DFT results

Ag4SeF2 (space group I4/mmm)
functional: SevenNet-l3i5+D3(BJ) (machine-learned potential)
lowest zone-center optical phonon frequency (negative if imaginary): -66.34 cm^-1

V$_{4}$PbC$_{2}$As (space group P$\bar{6}$m2, No. 187)
functional: DFT-HSE06
lowest zone-center optical phonon frequency (negative if imaginary): 64.30 cm^-1